Relaxed structures from a DFT study of an O vacancy holding one H in amorphous In-Mg-Zn oxide (In:Mg:Zn = 3:1:2)

They can include metastable forms and reference structures, such as a clean host or a free molecule. Learned potentials proposed many of the starting structures, and made any amorphous part.

A periodic cell (In36Mg12O90Zn24), relaxed in r2SCAN:
162
Lattice="12.7688 0 0 0 12.7688 0 0 0 12.7688" pbc="T T T"
O 0.06 6.738 0.03
Zn 2.506 2.683 0.145
In 12.375 10.362 0.247
In 3.861 5.689 0.285
O 3.54 9.377 0.295
Mg 3.729 11.296 0.334
O 4.461 2.19 0.416
In 1.841 8.067 0.387
O 8.27 2.626 0.529
O 2.197 4.491 0.569
O 6.966 9.666 0.756
In 6.429 3.667 0.893
O 5.465 12.077 0.905
O 8.138 12.44 0.876
O 0.98 1.804 1.045
O 10.321 5.233 1.299
In 11.259 7.173 1.431
O 10.956 11.363 1.38
Zn 8.498 5.92 1.645
In 5.167 8.559 1.567
Zn 1.175 12.707 1.627
O 9.135 7.733 1.71
O 0.547 9.145 1.668
Zn 11.031 3.445 1.79
O 5.021 4.851 1.903
O 3.045 7.109 1.895
O 2.973 12.19 1.933
In 4.59 0.93 2.108
In 8.237 1.319 2.185
In 6.927 11.115 2.279
O 12.725 4.174 2.436
O 6.296 2.148 2.577
O 7.633 4.727 2.864
In 1.048 2.541 3.025
O 10.018 2.318 3.104
O 5.228 10.086 3.105
Zn 10.39 10.925 3.117
Zn 3.929 4.063 3.24
O 6.399 7.628 3.267
O 8.588 10.182 3.33
Zn 6.067 5.737 3.444
O 11.757 6.986 3.406
Zn 8.302 8.273 3.419
O 0.311 0.563 3.457
O 3.078 2.438 3.476
Zn 0.603 9.473 3.549
Mg 3.669 11.219 3.531
O 7.571 12.628 3.578
In 2.543 6.872 3.89
O 4.542 0.169 4.131
In 12.274 5.131 4.177
In 8.762 3.772 4.299
O 11.63 9.91 4.339
O 4.294 5.573 4.425
O 1.923 10.76 4.386
In 11.362 1.176 4.646
O 3.585 8.48 4.641
Zn 11.028 8.115 4.8
O 10.147 12.176 4.776
In 6.368 0.82 4.932
Zn 1.304 12.482 4.929
O 1.022 8.103 5.006
In 5.573 8.645 4.982
Zn 8.252 11.27 4.963
O 12.75 2.954 5.058
O 1.387 5.473 5.072
O 9.102 7.893 5.148
O 10.464 4.728 5.195
Mg 3.623 1.746 5.333
O 7.909 2.213 5.363
O 7.699 4.984 5.763
O 6.971 9.879 5.838
In 2.297 9.452 6.018
In 11.383 11.04 6.105
O 2.579 0.35 6.291
O 3.256 3.623 6.311
O 12.598 12.652 6.26
O 10.455 1.838 6.389
O 5.285 1.892 6.353
Mg 1.337 3.698 6.388
In 9.331 6.203 6.385
O 7.41 12.386 6.452
In 3.976 5.616 6.551
O 11.352 7.287 6.61
In 6.654 3.409 6.672
O 5.262 7.385 6.734
In 0.639 6.854 6.771
In 11.225 3.605 6.925
Zn 8.428 9.084 6.923
O 3.986 10.144 7.019
In 8.842 0.895 7.166
O 0.088 4.879 7.423
O 10.141 10.092 7.393
Mg 6.369 10.979 7.418
O 0.55 9.45 7.527
Zn 3.579 12.022 7.485
Mg 1.094 0.456 7.654
O 2.584 6.917 7.655
O 5.547 4.813 7.754
O 8.257 7.333 7.832
O 1.56 2.312 7.977
Zn 11.412 8.658 8.013
Zn 3.477 2.829 8.101
O 9.892 4.964 8.12
Mg 6.458 6.57 8.131
Zn 4.199 8.36 8.187
O 7.632 2.311 8.251
O 5.2 12.17 8.542
O 7.612 10.059 8.621
O 9.702 12.707 8.85
Zn 6.27 1.009 8.953
O 11.649 3.005 8.952
O 1.797 11.968 9.028
Zn 8.47 3.904 9.164
O 3.189 4.529 9.274
O 0.129 7.035 9.298
O 4.87 2.317 9.435
In 11.764 5.119 9.356
In 1.363 9.944 9.404
Mg 9.323 10.701 9.362
O 5.43 7.524 9.6
O 7.315 5.383 9.733
In 9.059 6.933 9.706
O 10.462 8.609 9.699
O 3.308 9.35 9.692
In 5.211 4.399 9.815
In 2.041 6.145 9.792
In 1.006 2.806 9.892
In 10.713 1.393 9.954
Zn 6.759 8.991 9.955
Zn 4.314 11.073 9.97
O 12.727 1.096 10.553
O 9.231 2.921 10.612
O 0.628 4.685 10.663
O 10.494 5.907 10.876
Mg 1.638 0.021 10.954
O 6.662 0.655 10.996
O 5.643 10.152 11.036
O 2.467 1.904 11.117
In 11.887 7.765 11.08
O 7.885 7.822 11.168
In 4.532 1.29 11.296
Zn 4.335 8.421 11.303
O 0.542 9.383 11.28
O 3.541 12.198 11.375
O 2.807 6.985 11.538
O 8.837 10.745 11.456
Mg 6.661 6.268 11.599
Zn 8.335 1.483 11.718
O 5.324 4.611 11.837
O 10.288 0.769 11.923
In 6.833 11.509 12.071
In 9.677 4.258 12.208
Mg 12.209 1.327 12.498
O 0.566 12.152 12.613
O 11.607 3.306 12.658
O 7.827 5.205 12.746
O 5.337 7.237 12.74
O 10.888 8.751 12.703
In 8.749 8.93 12.703
Zn 0.347 4.715 12.751
Mg 9.756 11.934 12.765

A periodic cell (HIn36Mg12O89Zn24, charge +1), relaxed in r2SCAN:
162
Lattice="12.7688 0 0 0 12.7688 0 0 0 12.7688" pbc="T T T"
O 7.904 5.381 0.019
Mg 9.751 11.905 0.041
O 5.229 7.217 0.071
In 12.489 10.318 0.207
Mg 3.382 11.291 0.338
O 4.171 1.991 0.351
O 8.482 2.751 0.522
O 2.113 4.341 0.457
In 3.848 5.491 0.508
In 1.873 7.91 0.578
In 6.635 3.834 0.793
O 7.031 9.664 0.8
O 0.908 1.677 0.921
O 5.38 11.885 0.865
O 8.159 12.411 0.985
O 3.354 9.447 1.106
O 10.372 5.337 1.283
O 11.144 11.457 1.323
In 11.356 7.255 1.447
In 5.316 8.632 1.587
O 0.367 8.923 1.671
Zn 1.179 12.662 1.71
Zn 10.913 3.532 1.826
Zn 8.595 6.002 1.763
O 9.216 7.826 1.783
In 4.621 0.755 1.939
O 6.339 2.083 2.006
O 2.832 6.71 1.965
O 5.11 4.625 2.063
In 8.293 1.355 2.162
O 3.004 12.177 2.176
In 6.952 11.159 2.314
O 12.616 4.07 2.527
In 1.233 2.621 2.762
O 7.681 4.854 2.966
Zn 10.462 10.962 3.048
O 9.935 2.367 3.142
Mg 3.316 10.358 3.053
O 5.314 10.2 3.226
O 6.389 7.693 3.283
O 8.635 10.275 3.333
O 0.351 0.711 3.426
Zn 5.394 3.195 3.389
O 11.829 7.001 3.445
Zn 8.289 8.361 3.448
Zn 5.989 5.803 3.471
H 2.66 2.946 3.649
Zn 0.431 9.155 3.578
O 7.424 12.744 3.645
O 4.523 1.461 3.992
In 2.66 6.679 3.997
In 12.302 5.118 4.228
O 1.68 10.65 4.244
O 3.534 8.607 4.329
O 11.537 9.834 4.323
In 8.756 3.791 4.421
O 4.402 5.627 4.612
In 11.368 1.238 4.651
O 6.9 2.764 4.72
O 10.201 12.207 4.705
Zn 10.921 8.05 4.8
Zn 1.348 12.47 4.773
In 5.505 8.756 4.992
Zn 8.309 11.36 4.955
In 6.253 0.797 5.082
O 1.086 7.949 5.071
O 10.471 4.825 5.195
O 1.388 5.366 5.18
O 9.024 7.892 5.186
O 12.554 2.928 5.337
Mg 3.605 1.845 5.707
O 6.971 9.967 5.846
In 2.222 9.463 5.893
O 9.867 2.099 6.045
O 7.853 4.891 6.025
In 11.445 11.017 6.052
O 2.605 0.23 6.198
O 12.547 12.728 6.183
Mg 1.302 3.684 6.445
O 3.267 3.607 6.507
In 9.382 6.225 6.464
O 7.48 12.48 6.489
In 3.957 5.63 6.648
O 11.337 7.302 6.635
O 5.291 1.661 6.744
In 6.545 3.444 6.707
In 0.615 6.795 6.844
O 5.236 7.494 6.752
In 11.155 3.539 6.881
Zn 8.423 9.092 6.885
O 3.843 10.066 6.972
O 10.102 10.15 7.326
In 8.957 0.824 7.373
O 0.43 9.568 7.426
Mg 1.106 0.429 7.534
O 0.045 4.841 7.492
Mg 6.467 11.015 7.46
Zn 3.48 11.904 7.554
O 2.564 6.902 7.718
O 5.548 4.867 7.799
O 8.255 7.365 7.865
O 1.55 2.258 7.983
Zn 11.356 8.72 7.974
Mg 6.46 6.613 8.097
O 7.647 2.309 8.167
O 9.924 4.941 8.171
Zn 4.119 8.355 8.164
Zn 3.357 2.93 8.403
O 5.164 12.067 8.535
Zn 6.007 1.078 8.564
O 7.626 10.059 8.67
O 11.588 2.822 8.879
O 1.8 11.975 8.95
O 9.818 12.61 8.935
Zn 8.473 3.881 9.129
In 11.744 5.082 9.334
O 0.14 7.026 9.297
In 1.327 9.95 9.292
O 3.286 4.64 9.416
Mg 9.367 10.588 9.421
O 4.935 2.398 9.52
O 5.435 7.45 9.635
In 9.038 6.931 9.729
O 10.411 8.642 9.666
O 3.255 9.297 9.691
O 7.341 5.367 9.784
In 0.835 2.648 9.877
In 5.301 4.471 9.894
In 2.002 6.14 9.891
Zn 6.753 8.977 9.958
Zn 4.345 10.963 9.995
In 10.675 1.348 10.08
O 9.222 2.928 10.611
O 0.59 4.582 10.596
O 12.666 0.974 10.772
O 2.478 1.815 10.873
O 10.509 5.934 10.856
In 11.873 7.8 11.033
Mg 1.687 12.708 10.953
O 6.684 0.596 11.124
O 0.371 9.508 11.082
O 5.567 9.974 11.134
O 7.878 7.847 11.19
Zn 4.354 8.201 11.193
In 4.595 1.211 11.255
O 3.599 12.133 11.326
O 8.816 10.737 11.502
O 2.796 7.01 11.636
Mg 6.643 6.352 11.669
Zn 8.274 1.532 11.756
O 5.374 4.625 11.95
O 10.217 0.793 12.036
In 6.786 11.438 12.08
In 9.694 4.344 12.188
Mg 12.037 1.483 12.603
Zn 2.38 2.57 12.662
O 11.573 3.389 12.667
Zn 0.302 4.741 12.671
O 0.066 6.729 12.717
O 10.908 8.779 12.674
In 8.793 8.912 12.725
O 1.25 11.703 12.755

A periodic cell (HIn36Mg12O89Zn24, charge +1), relaxed in HSE06:
162
Lattice="12.7688 0 0 0 12.7688 0 0 0 12.7688" pbc="T T T"
O 7.914 5.375 0.004
Mg 9.748 11.914 0.042
O 5.227 7.221 0.073
In 12.488 10.309 0.183
Mg 3.391 11.289 0.347
O 4.149 1.97 0.375
O 2.139 4.386 0.352
O 8.481 2.762 0.53
In 3.865 5.496 0.506
In 1.882 7.895 0.592
In 6.647 3.848 0.794
O 7.038 9.673 0.805
O 5.39 11.888 0.889
O 0.886 1.686 0.979
O 8.169 12.416 1.004
O 3.369 9.437 1.108
O 10.379 5.343 1.263
O 11.135 11.417 1.3
In 11.346 7.259 1.419
In 5.33 8.645 1.579
O 0.384 8.93 1.643
Zn 8.604 6.006 1.739
Zn 1.19 12.654 1.7
Zn 10.904 3.534 1.823
O 9.213 7.836 1.772
In 4.622 0.75 1.949
O 6.337 2.093 1.993
O 2.818 6.686 1.968
O 5.126 4.637 2.053
In 8.278 1.363 2.162
O 3.009 12.17 2.18
In 6.952 11.159 2.319
O 12.597 4.034 2.569
In 1.148 2.552 2.879
O 7.687 4.882 2.966
Zn 10.456 10.953 3.039
Mg 3.327 10.348 3.05
O 9.901 2.372 3.153
O 5.32 10.196 3.225
O 6.384 7.71 3.284
O 8.624 10.281 3.336
O 0.303 0.653 3.449
Zn 5.399 3.199 3.377
O 11.811 7.015 3.412
Zn 5.984 5.825 3.464
Zn 8.293 8.363 3.452
Zn 0.431 9.156 3.559
O 7.397 12.751 3.642
H 2.61 2.882 3.703
O 4.532 1.471 3.987
In 2.669 6.667 3.996
In 12.291 5.158 4.208
O 1.693 10.628 4.242
O 3.543 8.588 4.332
O 11.543 9.835 4.322
In 8.757 3.816 4.4
O 4.397 5.619 4.616
In 11.351 1.215 4.688
O 6.91 2.786 4.717
O 10.197 12.2 4.699
Zn 10.932 8.049 4.803
Zn 1.341 12.437 4.793
Zn 8.293 11.376 4.949
O 1.09 7.925 5.048
In 5.504 8.764 4.994
In 6.26 0.83 5.078
O 1.366 5.355 5.15
O 10.489 4.809 5.188
O 9.037 7.876 5.191
O 12.563 2.871 5.352
Mg 3.603 1.864 5.701
In 2.212 9.43 5.879
O 6.97 9.968 5.855
O 7.887 4.882 6.021
In 11.417 11.015 6.035
O 9.892 2.065 6.088
O 2.606 0.248 6.191
O 12.55 12.683 6.202
Mg 1.297 3.682 6.432
O 3.257 3.625 6.509
In 9.402 6.214 6.468
O 7.478 12.505 6.485
In 3.974 5.636 6.65
O 11.357 7.289 6.63
O 5.296 1.696 6.722
In 6.566 3.462 6.701
O 5.245 7.492 6.744
In 0.628 6.778 6.832
In 11.17 3.523 6.876
Zn 8.422 9.076 6.894
O 3.806 10.05 6.959
O 10.118 10.14 7.322
In 8.934 0.838 7.406
O 0.466 9.519 7.443
Mg 1.114 0.439 7.53
O 0.042 4.835 7.475
Mg 6.497 11.031 7.463
Zn 3.471 11.887 7.533
O 2.565 6.888 7.691
O 5.56 4.867 7.795
O 8.269 7.34 7.87
O 1.554 2.262 7.997
Zn 11.379 8.717 7.97
Mg 6.46 6.623 8.104
O 7.631 2.324 8.166
O 9.944 4.917 8.15
Zn 4.112 8.357 8.157
Zn 3.344 2.974 8.409
Zn 5.957 1.1 8.537
O 5.164 12.065 8.508
O 7.641 10.06 8.668
O 11.591 2.81 8.883
O 1.802 11.982 8.946
O 9.803 12.623 8.95
Zn 8.491 3.889 9.131
In 11.749 5.074 9.317
O 0.147 6.995 9.315
In 1.341 9.965 9.287
O 3.319 4.681 9.423
Mg 9.372 10.589 9.422
O 4.916 2.402 9.541
O 5.444 7.486 9.622
In 9.038 6.943 9.74
O 10.415 8.627 9.656
O 3.261 9.325 9.686
O 7.336 5.367 9.786
In 0.829 2.625 9.884
In 5.319 4.465 9.897
In 1.996 6.123 9.917
Zn 6.762 8.996 9.975
Zn 4.353 10.985 10
In 10.681 1.345 10.089
O 9.229 2.926 10.613
O 0.587 4.561 10.567
O 12.661 0.97 10.784
O 10.503 5.918 10.828
O 2.456 1.818 10.909
In 11.878 7.803 11.018
O 0.321 9.543 11.035
Mg 1.69 12.708 10.963
O 5.583 10.005 11.139
O 6.662 0.61 11.176
O 7.887 7.851 11.199
Zn 4.352 8.215 11.178
In 4.575 1.227 11.278
O 3.603 12.144 11.338
O 8.809 10.744 11.513
O 2.78 7.053 11.624
Mg 6.649 6.356 11.675
Zn 8.277 1.54 11.765
O 5.389 4.626 11.95
O 10.223 0.797 12.041
In 6.785 11.456 12.098
In 9.702 4.343 12.177
Mg 12.043 1.496 12.607
Zn 0.307 4.752 12.64
Zn 2.36 2.566 12.719
O 11.573 3.395 12.668
O 0.06 6.742 12.705
O 10.904 8.763 12.657
In 8.795 8.926 12.725
O 1.247 11.692 12.751

A periodic cell (In36Mg12O90Zn24), relaxed in HSE06:
162
Lattice="12.7688 0 0 0 12.7688 0 0 0 12.7688" pbc="T T T"
O 0.057 6.751 0.02
Zn 2.478 2.668 0.141
In 12.377 10.352 0.221
In 3.865 5.677 0.296
O 3.551 9.357 0.325
Mg 3.744 11.28 0.331
O 4.416 2.158 0.414
In 1.857 8.037 0.433
O 8.268 2.638 0.531
O 2.195 4.489 0.519
O 6.994 9.672 0.764
In 6.447 3.689 0.9
O 5.478 12.062 0.904
O 8.141 12.452 0.877
O 0.956 1.804 1.06
O 10.331 5.234 1.268
O 10.941 11.315 1.35
In 11.251 7.161 1.413
Zn 8.515 5.912 1.642
In 5.211 8.582 1.556
O 0.577 9.175 1.643
Zn 1.192 12.712 1.611
O 9.138 7.734 1.71
Zn 11.031 3.445 1.778
O 5.022 4.838 1.911
O 3.003 7.05 1.916
O 2.987 12.19 1.918
In 4.612 0.912 2.087
In 8.233 1.33 2.179
In 6.934 11.122 2.278
O 6.297 2.151 2.53
O 12.709 4.147 2.471
O 7.642 4.743 2.882
In 1.035 2.528 3.041
O 10.002 2.321 3.1
O 5.237 10.092 3.092
Zn 10.392 10.916 3.104
Zn 3.929 4.064 3.257
O 6.396 7.642 3.282
O 8.581 10.192 3.335
Zn 6.059 5.752 3.439
O 11.754 6.982 3.38
Zn 8.309 8.279 3.427
O 0.297 0.57 3.47
O 3.041 2.464 3.517
Zn 0.604 9.473 3.538
Mg 3.677 11.225 3.515
O 7.556 12.642 3.565
In 2.56 6.867 3.916
O 4.552 0.182 4.106
In 12.272 5.143 4.176
In 8.766 3.778 4.306
O 11.632 9.906 4.339
O 4.295 5.569 4.449
O 1.931 10.762 4.373
In 11.357 1.185 4.645
O 3.597 8.481 4.645
O 10.161 12.184 4.746
Zn 11.043 8.101 4.798
In 6.365 0.83 4.925
Zn 1.301 12.478 4.932
O 1.036 8.094 4.995
In 5.574 8.643 4.998
Zn 8.247 11.288 4.951
O 12.737 2.943 5.087
O 1.371 5.476 5.067
O 10.472 4.729 5.186
O 9.116 7.881 5.155
Mg 3.615 1.761 5.345
O 7.899 2.224 5.349
O 7.725 4.973 5.779
O 6.965 9.879 5.851
In 2.287 9.45 5.995
In 11.363 11.053 6.079
O 2.585 0.352 6.286
O 5.292 1.924 6.305
O 12.6 12.628 6.271
O 10.441 1.838 6.379
O 3.25 3.644 6.351
Mg 1.335 3.706 6.385
In 9.342 6.195 6.39
O 7.424 12.403 6.439
In 3.992 5.616 6.58
O 11.376 7.282 6.608
In 6.656 3.416 6.666
O 5.267 7.382 6.741
In 0.652 6.844 6.771
In 11.238 3.592 6.909
Zn 8.43 9.07 6.933
O 3.929 10.127 7.037
In 8.829 0.921 7.167
O 0.08 4.874 7.419
O 10.153 10.104 7.382
Mg 6.412 11.001 7.427
O 0.573 9.419 7.537
Zn 3.573 12.008 7.487
Mg 1.105 0.457 7.642
O 2.58 6.899 7.653
O 5.569 4.812 7.764
O 8.271 7.316 7.843
O 1.551 2.313 7.991
Zn 11.426 8.671 7.998
O 9.907 4.942 8.095
Mg 6.46 6.578 8.145
O 7.619 2.319 8.244
Zn 3.445 2.881 8.153
Zn 4.189 8.363 8.194
O 5.209 12.164 8.532
O 7.625 10.057 8.627
O 9.677 12.727 8.846
O 11.63 2.991 8.947
Zn 6.258 1.019 8.983
O 1.797 11.973 9.022
Zn 8.487 3.913 9.155
O 3.246 4.581 9.296
In 11.764 5.112 9.337
O 0.141 7.003 9.321
In 1.377 9.956 9.388
Mg 9.32 10.722 9.351
O 4.864 2.33 9.466
O 5.439 7.546 9.603
O 7.319 5.384 9.748
In 9.061 6.949 9.718
O 10.473 8.588 9.683
O 3.305 9.36 9.713
In 5.247 4.402 9.832
In 2.037 6.128 9.817
In 0.95 2.764 9.892
In 10.692 1.389 9.958
Zn 6.762 9.004 9.976
Zn 4.325 11.074 9.981
O 12.694 1.066 10.548
O 9.224 2.922 10.612
O 0.625 4.653 10.631
O 10.489 5.891 10.846
Mg 1.623 0.008 10.953
O 6.644 0.657 11.014
O 2.433 1.891 11.103
In 11.899 7.772 11.064
O 5.653 10.168 11.057
O 7.897 7.826 11.181
O 0.487 9.428 11.22
In 4.498 1.288 11.3
Zn 4.321 8.412 11.31
O 3.532 12.196 11.381
O 8.835 10.748 11.457
Mg 6.67 6.275 11.618
O 2.795 6.984 11.556
Zn 8.326 1.492 11.728
O 10.276 0.768 11.921
O 5.338 4.611 11.854
In 6.842 11.519 12.077
In 9.681 4.261 12.191
Mg 12.2 1.317 12.494
O 11.601 3.303 12.646
O 0.552 12.151 12.614
Zn 0.347 4.723 12.713
O 7.839 5.205 12.746
O 10.89 8.727 12.691
In 8.766 8.935 12.705
O 5.334 7.23 12.763
Mg 9.751 11.936 12.761

A periodic cell (HIn36Mg12O89Zn24, charge -1), relaxed in r2SCAN:
162
Lattice="12.7688 0 0 0 12.7688 0 0 0 12.7688" pbc="T T T"
O 0.039 6.705 0.034
O 5.315 7.204 0.052
O 4.379 2.092 0.271
In 12.394 10.378 0.297
Mg 3.642 11.26 0.338
In 3.847 5.627 0.387
In 1.81 8.016 0.427
O 3.506 9.334 0.36
O 8.346 2.641 0.516
O 2.143 4.374 0.511
O 6.976 9.62 0.784
O 1.032 1.874 0.923
In 6.473 3.7 0.912
O 5.433 11.956 0.881
O 8.132 12.383 0.916
O 10.324 5.202 1.298
O 10.919 11.333 1.379
In 11.274 7.135 1.482
In 5.172 8.584 1.6
Zn 1.138 0.102 1.747
Zn 8.515 5.908 1.665
O 0.511 9.102 1.701
Zn 11.081 3.408 1.791
O 9.143 7.719 1.757
In 4.653 0.869 1.947
O 2.93 6.987 1.914
O 2.952 12.232 1.91
O 4.957 4.728 1.978
In 8.29 1.291 2.168
O 6.338 2.058 2.327
In 6.931 11.092 2.288
O 12.721 4.185 2.441
In 1.742 3.169 2.457
O 7.581 4.73 2.844
O 10.003 2.336 3.095
O 5.199 10.133 3.144
Zn 10.371 10.942 3.129
O 6.361 7.627 3.286
Zn 5.979 5.723 3.436
Zn 8.279 8.269 3.449
O 8.568 10.181 3.36
O 0.279 0.567 3.465
Zn 4.041 3.83 3.519
O 11.745 6.905 3.457
Mg 3.628 11.296 3.526
Zn 0.588 9.503 3.57
O 7.49 12.632 3.586
In 2.507 6.82 3.928
O 4.411 0.357 4.077
In 12.268 5.023 4.235
In 8.736 3.794 4.282
O 11.598 9.902 4.351
O 1.905 10.795 4.4
H 5.023 2.969 4.472
O 4.239 5.616 4.486
In 11.415 1.263 4.607
O 3.549 8.479 4.606
O 10.11 12.219 4.735
Zn 11.039 8.085 4.811
In 6.275 0.842 4.907
Zn 1.276 12.556 4.906
O 0.99 8.102 5.006
In 5.526 8.636 5.006
Zn 8.215 11.303 4.966
O 7.742 2.262 5.241
O 10.394 4.76 5.2
O 1.352 5.479 5.175
O 9.092 7.915 5.172
O 12.57 3.046 5.295
Mg 3.673 1.773 5.55
O 7.657 5.02 5.742
O 6.931 9.882 5.845
In 2.272 9.445 5.992
In 11.309 11.095 6.07
O 2.56 0.32 6.32
O 10.292 1.878 6.288
O 12.555 12.671 6.279
O 3.227 3.581 6.415
Mg 1.292 3.713 6.435
In 9.303 6.204 6.392
O 7.347 12.401 6.458
O 5.314 1.692 6.633
In 6.574 3.437 6.581
In 3.939 5.608 6.589
O 11.322 7.286 6.643
In 0.614 6.871 6.811
O 5.236 7.394 6.767
In 11.193 3.577 6.923
Zn 8.403 9.077 6.907
O 3.936 10.089 7.047
In 8.804 0.879 7.184
O 10.108 10.11 7.383
Mg 6.331 10.959 7.433
O 0.068 4.906 7.518
O 0.548 9.356 7.546
Zn 3.451 11.926 7.562
Mg 1.055 0.434 7.654
O 5.532 4.803 7.75
O 2.566 6.898 7.699
O 8.229 7.334 7.847
O 1.483 2.297 7.98
Zn 11.369 8.684 8.004
O 9.864 4.976 8.136
Mg 6.439 6.555 8.134
O 7.607 2.356 8.16
Zn 4.157 8.313 8.219
Zn 3.35 2.875 8.276
Zn 5.994 1.091 8.439
O 7.577 10.038 8.63
O 5.116 12.108 8.561
O 9.678 12.672 8.84
O 11.566 2.975 8.966
O 1.754 11.898 9.002
Zn 8.443 3.874 9.13
O 3.238 4.578 9.334
O 4.878 2.34 9.448
In 11.732 5.131 9.356
O 0.135 7.05 9.38
In 1.334 9.865 9.416
Mg 9.293 10.673 9.365
O 5.415 7.466 9.643
O 7.3 5.362 9.746
In 9.042 6.905 9.711
O 10.435 8.608 9.7
O 3.275 9.278 9.736
In 5.255 4.402 9.847
In 2.022 6.13 9.837
In 0.842 2.735 9.875
In 10.634 1.358 9.979
Zn 6.742 8.946 9.955
Zn 4.303 10.982 9.997
O 12.658 1.004 10.551
O 9.173 2.896 10.602
O 0.604 4.635 10.646
O 2.474 1.814 10.862
O 10.477 5.896 10.891
Mg 1.606 12.732 10.939
O 6.665 0.564 11.079
In 11.854 7.775 11.108
O 5.619 10.064 11.07
In 4.597 1.156 11.183
O 7.879 7.802 11.183
O 0.522 9.392 11.315
Zn 4.317 8.353 11.354
O 3.497 12.124 11.361
O 8.825 10.699 11.464
Mg 6.635 6.275 11.632
O 2.798 6.922 11.606
Zn 8.262 1.474 11.72
O 10.252 0.745 11.947
O 5.32 4.61 11.886
In 6.827 11.445 12.07
In 9.652 4.214 12.221
Mg 12.192 1.279 12.509
Zn 2.521 2.618 12.591
O 11.589 3.271 12.631
Zn 0.274 4.699 12.682
O 10.889 8.729 12.745
In 8.761 8.89 12.728
O 0.579 12.175 12.687
O 7.829 5.223 12.754
Mg 9.73 11.899 12.762

A periodic cell (HIn36Mg12O89Zn24, charge -1), relaxed in HSE06:
162
Lattice="12.7688 0 0 0 12.7688 0 0 0 12.7688" pbc="T T T"
O 0.038 6.714 0.025
O 5.309 7.206 0.072
O 4.339 2.061 0.269
In 12.397 10.373 0.268
Mg 3.652 11.252 0.343
In 3.847 5.619 0.398
O 3.514 9.321 0.393
O 8.345 2.658 0.52
O 2.141 4.369 0.488
In 1.823 7.991 0.467
O 7.004 9.636 0.795
O 1.013 1.879 0.93
In 6.492 3.73 0.923
O 5.441 11.951 0.892
O 8.136 12.399 0.926
O 10.326 5.208 1.264
O 10.904 11.278 1.35
In 11.266 7.122 1.463
In 5.219 8.614 1.588
Zn 1.141 0.109 1.748
Zn 8.526 5.913 1.653
O 0.541 9.134 1.672
Zn 11.071 3.411 1.78
O 9.145 7.728 1.757
In 4.657 0.866 1.94
O 2.871 6.918 1.929
O 2.959 12.237 1.905
O 4.969 4.738 1.978
In 8.275 1.311 2.164
O 6.33 2.071 2.29
In 6.937 11.108 2.295
In 1.729 3.199 2.431
O 12.699 4.171 2.464
O 7.594 4.754 2.855
O 9.982 2.343 3.092
O 5.209 10.141 3.136
Zn 10.375 10.933 3.118
O 6.359 7.646 3.3
Zn 5.976 5.741 3.434
O 11.737 6.899 3.432
O 8.56 10.196 3.368
O 0.25 0.541 3.471
Zn 4.032 3.84 3.516
Zn 8.286 8.28 3.457
Mg 3.637 11.303 3.513
Zn 0.589 9.501 3.555
O 7.478 12.654 3.581
In 2.519 6.81 3.946
O 4.427 0.365 4.066
In 12.263 5.029 4.237
In 8.735 3.808 4.286
O 11.603 9.896 4.35
O 1.917 10.789 4.388
H 5.005 2.952 4.473
O 4.241 5.612 4.505
In 11.408 1.27 4.597
O 3.561 8.469 4.608
O 10.126 12.222 4.712
Zn 11.051 8.071 4.808
In 6.274 0.858 4.907
Zn 1.269 12.544 4.907
O 1 8.088 4.994
In 5.525 8.638 5.022
Zn 8.217 11.33 4.957
O 7.715 2.292 5.218
O 10.396 4.76 5.192
O 1.336 5.478 5.168
O 9.102 7.905 5.183
O 12.559 3.038 5.302
Mg 3.676 1.784 5.564
O 7.678 5.016 5.761
O 6.924 9.886 5.861
In 2.259 9.434 5.967
In 11.299 11.101 6.046
O 2.569 0.323 6.31
O 10.28 1.872 6.275
O 12.562 12.643 6.293
O 3.221 3.593 6.431
Mg 1.286 3.713 6.429
In 9.315 6.199 6.399
O 7.371 12.424 6.454
O 5.324 1.707 6.625
In 6.588 3.445 6.588
In 3.956 5.606 6.602
O 11.342 7.278 6.64
In 0.624 6.856 6.812
O 5.24 7.388 6.771
In 11.193 3.563 6.915
Zn 8.408 9.064 6.914
O 3.869 10.06 7.065
In 8.811 0.891 7.209
O 10.123 10.12 7.371
Mg 6.389 10.984 7.446
O 0.056 4.897 7.509
Mg 1.069 0.434 7.642
O 0.566 9.322 7.557
Zn 3.449 11.91 7.551
O 2.564 6.867 7.699
O 5.541 4.797 7.758
O 8.241 7.316 7.86
O 1.481 2.296 7.982
Zn 11.381 8.692 7.991
O 9.878 4.952 8.114
Mg 6.439 6.558 8.146
O 7.608 2.36 8.154
Zn 4.144 8.308 8.225
Zn 3.333 2.911 8.304
Zn 5.964 1.104 8.427
O 5.126 12.094 8.541
O 7.598 10.036 8.64
O 9.672 12.684 8.853
O 11.553 2.958 8.958
O 1.759 11.904 8.996
Zn 8.458 3.882 9.128
In 11.732 5.118 9.342
O 3.271 4.603 9.364
O 0.144 7.011 9.401
In 1.347 9.881 9.399
Mg 9.301 10.682 9.366
O 4.877 2.343 9.47
O 5.424 7.489 9.644
In 9.042 6.921 9.725
O 10.444 8.591 9.689
O 7.296 5.359 9.755
O 3.271 9.286 9.757
In 0.814 2.704 9.864
In 5.276 4.396 9.863
In 2.016 6.11 9.86
In 10.627 1.356 9.994
Zn 6.747 8.959 9.977
Zn 4.312 10.985 10.006
O 12.64 0.99 10.552
O 9.172 2.895 10.604
O 0.601 4.602 10.622
O 2.455 1.806 10.846
O 10.471 5.878 10.86
Mg 1.6 12.728 10.942
O 6.649 0.564 11.111
In 11.865 7.779 11.093
O 5.628 10.081 11.089
In 4.585 1.151 11.192
O 7.89 7.806 11.199
O 0.465 9.437 11.254
Zn 4.304 8.351 11.362
O 3.495 12.124 11.368
O 8.823 10.703 11.473
Mg 6.634 6.284 11.645
O 2.787 6.921 11.623
Zn 8.256 1.483 11.732
O 5.324 4.615 11.899
O 10.246 0.745 11.951
In 6.832 11.455 12.084
In 9.65 4.215 12.207
Mg 12.19 1.277 12.506
Zn 2.499 2.599 12.582
O 11.579 3.271 12.622
Zn 0.27 4.703 12.653
O 7.833 5.226 12.749
O 10.891 8.701 12.732
In 8.777 8.899 12.731
O 0.567 12.176 12.691
Mg 9.724 11.905 12.765
